DFT results

- InAlAsSb (R3m), (11-20) surface, 4.4 Å film: GGA-PBE calculated minimum direct energy gap 1.511 eV
- hessite (Ag2Te), (010) surface, 8.8 Å thick: GGA-PBEsol specific surface energy 0.3 J/m2